DFT results

formula  space group  theory  result
Mn$_{3}$Pd  P$\bar{4}$m2  DFT (r2SCAN)  largest atomic moment 3.97 μB; magnetisation 0.00 T; size of the spin polarisation at Fermi level 0.00 %; lead of parallel spins over the best other order -214 meV per magnetic atom
Pd$_{2}$PtCuHg$_{2}$  P4mm  DFT (r2SCAN)  formation energy -0.17 eV per atom
copper metastannate (CuSnO$_{3}$)  Ibca  r2SCAN+rVV10  density 6.66 g/cm³; energy above competing phases 86 meV/atom; cohesive energy 4.64 eV/atom
CaSn(CO$_{3}$)$_{2}$  P2$_{1}$  DFT (r2SCAN)  density 3.61 g/cm³; energy above competing phases 106 meV/atom; cohesive energy 5.64 eV/atom